Calculated properties

GaInN2 (space group No. 156), +0.5% biaxial strain in the (10-10) plane
functional: GFN1-xTB (tight binding)
E_strained − E_unstrained: 0.374 meV per atom
mean in-plane stress σ_∥ (positive = tensile): 0.797 GPa

P4S5 (space group P21/m), -0.75% uniaxial strain along [001]
functional: r2SCAN+D3(BJ)
E_strained − E_unstrained: 0.113 meV per atom
σ (uniaxial, tension positive): -0.171 GPa

InSc2N3 (space group No. 12), +4.5% shear strain between [010] and [100]
functional: PBEsol
E_strained − E_unstrained: 10.53 meV per atom
σ_shear: 6.412 GPa

cubic PbCsF3, -1.5% biaxial strain in the (001) plane
functional: PBE
E_strained − E_unstrained: 3.868 meV per atom
mean in-plane stress σ_∥ (positive = tensile): -1.492 GPa

Bi4NO4Br (space group C2/m), -1.5% uniaxial strain along [010]
functional: PET-OMat-S+D3(BJ) (machine-learned potential)
E_strained − E_unstrained: 1.516 meV per atom
σ (uniaxial, tension positive): -1.772 GPa

Sn5Ge (space group No. 8), +3.6% biaxial strain in the (010) plane, other dimensions held
functional: GFN1-xTB (tight binding)
E_strained − E_unstrained: 31.81 meV per atom
mean in-plane stress σ_∥ (positive = tensile): 4.062 GPa

PtPdSi2 (space group P21/m), -3% biaxial strain in the (001) plane
functional: MACE-MPA-0 (machine-learned potential)
E_strained − E_unstrained: 20.63 meV per atom
mean in-plane stress σ_∥ (positive = tensile): -7.616 GPa

AlSc4N5 (space group No. 71), +2.4% biaxial strain in the (010) plane
functional: PBEsol
E_strained − E_unstrained: 16.16 meV per atom
mean in-plane stress σ_∥ (positive = tensile): 9.814 GPa

PtCo3Fe4 (space group No. 65), -2% uniaxial strain along [010]
functional: MACE-MPA-0 (machine-learned potential)
E_strained − E_unstrained: 1.702 meV per atom
σ (uniaxial, tension positive): -2.268 GPa

Zn3MgO4 (space group No. 121), +1.5% biaxial strain in the (001) plane, other dimensions held
functional: rigid-ion Morse (force field)
E_strained − E_unstrained: 4.691 meV per atom
mean in-plane stress σ_∥ (positive = tensile): 4.106 GPa

TiO2-II (space group Pbcn), +3% biaxial strain in the (010) plane, other dimensions held
functional: Buckingham (force field)
E_strained − E_unstrained: 27.00 meV per atom
mean in-plane stress σ_∥ (positive = tensile): 13.42 GPa

Pb2SSe (space group No. 166), +0.75% biaxial strain in the (0001) plane
functional: PET-MAD-S 1.6 (machine-learned potential)
E_strained − E_unstrained: 0.633 meV per atom
mean in-plane stress σ_∥ (positive = tensile): 0.475 GPa